Simulation summary

crystal	space group	system	theory	remark	result
Ge(100)-(2×1) with every dimer capped by one OH and one H, the OH groups aligned on one side of the row	-	C atom (in C2H4; bonded to 2 H and C, and to Ge of the surface; one of 2 alike) of reacted C2H4 (inserted into a surface Ge-Ge bond), adsorbed at an areal density of 0.78/nm²	HSE06 ΔSCF on r²SCAN+rVV10 geometries	not checked against measurements; other products may be lower	ΔE_B(C 1s) relative to C coordinated by 2 H and one C in C2H4 gas -1.91 eV
clean monoclinic HfO2(-111) surface	-	C atom (in C2H5; bonded to 2 H and C, and to Hf of the surface) of the adsorbed product of the step GaEt3 → GaEt2* + Et*, adsorbed at an areal density of 0.76/nm²	r²SCAN ΔSCF on r²SCAN+rVV10 geometries	not checked against measurements; the product may have lower forms	shift in carbon 1s binding energy from that of carbon bonded to 3 H and one C in gaseous triethylgallium (TEG) -2.81 eV; initial-state part of the C 1s shift (relative to C bonded to 3 H and C in gaseous GaEt3) -0.96 eV; relaxation (final-state) contribution to the C 1s core-level shift relative to C bonded to 3 H and C in gaseous Ga(C2H5)3 -1.85 eV
(101) face of alpha-cristobalite SiO2 with 2.4 O-bound trimethylsilyl groups and 2.4 OH groups per square nanometre	-	C atom (bonded to 3 H and Al; one of 2 alike) of intact adsorbed AlHMe2, adsorbed at an areal density of 0.61/nm²	PBEsol ΔSCF on r²SCAN+rVV10 geometries	not checked against measurements; one of several forms of this termination	core-level C 1s binding-energy shift (relative to C bonded to 3 H and Al in gaseous AlHMe2) -1.86 eV
Si(100)-(2×1), with one F on each dimer atom	-	C atom (bonded to 3 H and Al; one of 2 alike) of intact adsorbed AlMe2(OiPr), coverage 0.85 per nm²	HSE06 ΔSCF on r²SCAN+rVV10 geometries	not checked against measurements; at best metastable, as a reacted form is lower	C 1s binding energy shift relative to C bonded to 3 H and Al in gas-phase AlMe2(OiPr) 0.11 eV
adsorbate-free β-Si3N4(0001)	-	C atom (bonded to 3 H and C; 1.9 Å above the adsorbate-free surface's top heavy atom; one of 2 alike) of intact adsorbed SiH3(NiPr2), adsorbed at an areal density of 0.67/nm²	r²SCAN ΔSCF on r²SCAN+rVV10 geometries	not checked against measurements; the surface is metastable, as it has a lower form; at best metastable, as a reacted form is lower	ΔE_B(C 1s) relative to C coordinated by 3 H and one C in SiH3(NiPr2) gas 0.68 eV; initial-state contribution to the C 1s core-level shift relative to C bonded to 3 H and C in gas-phase SiH3(NiPr2) 2.28 eV; core-hole screening contribution to the C 1s binding energy shift with respect to C bound to 3 H and another C in gaseous SiH3(NiPr2) -1.60 eV
SiO2 on the polar faces of 4H-SiC	-	added C atom (bonded to 1 C at 1.47 Å and 3 Si at 1.78 to 1.84 Å; 6.6 Å into the 4H-SiC from the interface at the Si face (0001) of 4H-SiC) at interstitial C (charge -2; 6.6 Å into the 4H-SiC from the interface at the Si face (0001) of 4H-SiC) in a stack	HSE06 ΔSCF	atoms' shifts narrowly missed their lab check; one small model of the interface	C 1s core-level shift relative to the mean binding energy inside defect-free 4H-SiC -1.78 eV
Ir(111) surface with a 1/4 ML (2×2) oxygen overlayer in fcc hollow sites	-	C atom (bonded to 3 H and N; C-N 1.46 Å; one of 3 alike) of intact adsorbed Al(NMe2)3, adsorbed at an areal density of 0.98/nm²	r²SCAN ΔSCF on r²SCAN+rVV10 geometries	not checked against measurements	core-level C 1s binding-energy shift (relative to C bonded to 3 H and N in gaseous Al(NMe2)3, after adding the adsorbate-free surface's work function) 0.00 eV; initial-state part of the C 1s shift (relative to C bonded to 3 H and N in gaseous Al(NMe2)3, after adding the adsorbate-free surface's work function) 1.85 eV; final-state (screening) part of the C 1s shift (relative to C bonded to 3 H and N in gaseous Al(NMe2)3, after adding the adsorbate-free surface's work function) -1.85 eV
Ru(0001) surface with a monolayer of hydrogen adsorbed at fcc hollow sites	-	C atom (bonded to 2 H and 2 C) of intact adsorbed (3-aminopropyl)triethoxysilane, adsorbed at an areal density of 0.63/nm²	PBEsol ΔSCF on r²SCAN+rVV10 geometries	not checked against measurements; at best metastable, as a reacted form is lower; the hole is probably overscreened in this small cell	core-level C 1s binding-energy shift (relative to C bonded to 2 H and 2 C in gaseous APTES, after adding the adsorbate-free surface's work function) 0.07 eV
hydroxylated anatase TiO2(001) at a terminal OH coverage of 4.7 nm⁻²	-	C atom (in C6H16N, which has no bond to the surface; bonded to 3 H and C; one of 3 alike) of reacted NEt3 (turned into C6H16N (with H from the slab, with no bond to the surface)), adsorbed at an areal density of 0.78/nm²	PBEsol ΔSCF on r²SCAN+rVV10 geometries	not checked against measurements; the real surface's full reconstruction is left out; other products may be lower	core-level C 1s binding-energy shift (relative to C bonded to 3 H and C in gaseous NEt3) 0.80 eV
bare Cu(111)	-	C atom (bonded to 3 H and N; one of 2 alike) of intact adsorbed SiH3(NMe2), coverage 1.14 per nm²	PBEsol ΔSCF on r²SCAN+rVV10 geometries	not checked against measurements	core-level C 1s binding-energy shift (relative to C bonded to 3 H and N in gaseous SiH3(NMe2), after adding the adsorbate-free surface's work function) -1.01 eV
bare Mo(110) surface	-	C atom (bonded to 3 H and Al) of intact adsorbed AlHMe2, adsorbed at an areal density of 0.89/nm²	PBEsol ΔSCF on r²SCAN+rVV10 geometries	not checked against measurements; partly dissociated, with a bond stretched by over 18%; at best metastable, as a reacted form is lower	core-level C 1s binding-energy shift (relative to C bonded to 3 H and Al in gaseous AlHMe2, after adding the adsorbate-free surface's work function) -1.44 eV
bare Si0.5Ge0.5(100), with buckled dimers (p(2×2))	-	C atom (bonded to H and 2 C, and to Si of the surface) of intact adsorbed Ru(EtCp)2, coverage 0.82 per nm²	r²SCAN ΔSCF on r²SCAN+rVV10 geometries	not checked against measurements; one random arrangement of the alloy; partly dissociated, with a bond stretched by over 18%	core-level C 1s binding-energy shift (relative to C bonded to H, 2 C and Ru in gaseous Ru(EtCp)2, 1.43, 1.43 and 2.18 Å from its heavy neighbours) -0.42 eV; initial-state part of the C 1s shift (relative to C bonded to H, 2 C and Ru in gaseous Ru(EtCp)2, 1.43, 1.43 and 2.18 Å from its heavy neighbours) 1.16 eV; final-state (screening) part of the C 1s shift (relative to C bonded to H, 2 C and Ru in gaseous Ru(EtCp)2, 1.43, 1.43 and 2.18 Å from its heavy neighbours) -1.58 eV
bare Rh(111) surface	-	C atom (bonded to 3 C, and to Rh of the surface) of intact adsorbed Pt(MeCp)Me3, adsorbed at an areal density of 1.01/nm²	RPBE ΔSCF on r²SCAN+rVV10 geometries	not checked against measurements; partly dissociated, with a bond stretched by over 18%	core-level C 1s binding-energy shift (relative to C bonded to 3 C and Pt in gaseous Pt(MeCp)Me3, after adding the adsorbate-free surface's work function) -1.82 eV
clean Cu2O(111) slab	-	C atom (bonded to 2 H and 2 C; one of 2 alike) of intact adsorbed Ru(EtCp)2, adsorbed at an areal density of 0.81/nm²	PBEsol ΔSCF on r²SCAN+rVV10 geometries	not checked against measurements; another termination may be more stable; the surface is metastable, as it has a lower form	core-level C 1s binding-energy shift (relative to C bonded to 2 H and 2 C in gaseous Ru(EtCp)2) -0.27 eV
wurtzite AlN	P63mc	C on N's site next to S on N's site, charge 0, atom: C with 4 Al at 1.87 to 1.89 Å, part of the defect	HSE06 ΔSCF on r²SCAN geometries	such values missed their lab check	ΔE_B(C 1s) relative to C_N (q = -1) 0.58 eV
hydroxyl-terminated α-Al2O3(0001) at a bridging OH coverage of 15.3 nm⁻²	-	C atom (in a molecule with no bond to the surface; bonded to H, 2 C and Co; one of 5 alike) of intact adsorbed CoCp(CO)2, adsorbed at an areal density of 0.73/nm²	PBEsol ΔSCF on r²SCAN+rVV10 geometries	not checked against measurements	core-level C 1s binding-energy shift (relative to C bonded to H, 2 C and Co in gaseous CoCp(CO)2) -0.94 eV
clean GaAs(110) slab	-	C atom (bonded to 3 H and N; one of 6 alike) of intact adsorbed HfCp(NMe2)3, adsorbed at an areal density of 0.74/nm²	HSE06 ΔSCF on r²SCAN+rVV10 geometries	not checked against measurements	C 1s binding energy shift vs. C bound to 3 H and N in HfCp(NMe2)3 vapor -0.49 eV
amorphous InGaZnO4 with 6.9 OH per nm²	-	C atom (in C2H5Al; bonded to 3 H and C) of the adsorbed product of the step O-H* + O-AlEt2* → (O)2AlEt* + C2H6 (earlier: AlEt3 monomer binds at O-H and loses Et as C2H6), coverage 0.86 per nm²	r²SCAN ΔSCF on r²SCAN+rVV10 geometries	not checked against measurements; one small patch, and a learned potential made the glass; the surface is metastable, as it has a lower form; the product may have lower forms	C 1s BE shift from gas-phase Et3Al (reference atom: C bonded to 3 H and C) -1.38 eV; initial-state contribution to the C 1s core-level shift relative to C bonded to 3 H and C in gaseous AlEt3 -0.24 eV; screening-induced part of the C 1s core-level shift relative to the C bonded to 3 H and C in free Al(C2H5)3 molecules -1.14 eV
bare cubic TaN(100), distorted	-	C atom (bonded to H, 2 C and Pt) of intact adsorbed Pt(MeCp)Me3, coverage 0.65 per nm²	RPBE ΔSCF on r²SCAN+rVV10 geometries	not checked against measurements; the thin slab distorts; the surface is metastable, as it has a lower form; partly dissociated, with a bond stretched by over 18%; the slab is probably too thin, so it may be 0.4 eV off	core-level C 1s binding-energy shift (relative to C bonded to H, 2 C and Pt in gaseous Pt(MeCp)Me3, 1.42, 1.43 and 2.33 Å from its heavy neighbours, after adding the adsorbate-free surface's work function) -1.90 eV
4H-SiC	P63mc	Pt on Si's site, 4H polytype, charge +2, on the Si site with 4 C at 1.89 to 1.90 Å, atom: C with 3 Si at 1.91 to 1.92 Å and 1 Pt at 2.00 Å, 2.0 Å from the defect	HSE06 ΔSCF on r²SCAN geometries	such values missed their lab check	C 1s BE shift referenced to the same crystallographic site in the pristine host 1.93 eV; C 1s BE shift referenced to the mean over C sites in the pristine host 1.95 eV
clean monoclinic ZrO2(-111) surface	-	C atom (in C4H9S; bonded to 3 H and C) of reacted BuSH (split into C4H9S (on Zr) and H (on O)), adsorbed at an areal density of 0.75/nm²	HSE06 ΔSCF on r²SCAN+rVV10 geometries	not checked against measurements; other products may be lower	core-level C 1s binding-energy shift (relative to C bonded to 3 H and C in gaseous BuSH) -0.75 eV
clean (0001) surface of hexagonal La2O3	-	C atom (bonded to 2 O and C, and to O and La of the surface) of intact adsorbed acetic acid, adsorbed at an areal density of 0.83/nm²	r²SCAN ΔSCF on r²SCAN+rVV10 geometries	not checked against measurements; at best metastable, as a reacted form is lower; a little less sure, as it converged slowly	ΔE_B(C 1s) relative to C coordinated by 2 O and one C in AcOH gas -2.11 eV; core-hole screening contribution to the C 1s binding energy shift with respect to C bound to 2 O and another C in gaseous AcOH -2.07 eV
clean TiN(100) slab	-	C atom (in CH3; bonded to 3 H, and to Ti of the surface; one of 2 alike) of the adsorbed product of the step AlMe2* → AlMe* + Me* (earlier: AlMe3 monomer dissociates at its bond to Me), adsorbed at an areal density of 0.86/nm²	RPBE ΔSCF on r²SCAN+rVV10 geometries	not checked against measurements; the program warned about the relaxation's electronic state; the product may have lower forms	vacuum-referenced C 1s BE shift (adsorbate-free substrate's work function added) from the vapor-phase AlMe3 value for C with bonds to 3 H and Al -3.94 eV